Crystal; Space group; System; Theory; Electron affinity (EA) [eV]
BaCdS2; #62; (001) surface, 13.8 Å film; HISS; 3.36
Al6P5Sb; C2; (100) surface, 11.8 Å film; r²SCAN; 4.31